First-principles data

Within PBEsol, SnGe3Si6 in R3m, No. 160 (under biaxial strain of +1.2% in the (0001) plane) is found to have an average volume per atom of 22.5 Å³/atom.
Within r2SCAN, LaAlSe2 in P21, No. 4 (lattice fixed to that of LaGaSe2) is found to have a mean NN distance of 2.650 Å and an average distance from the Al site to its 7 nearest neighbors of 3.020 Å.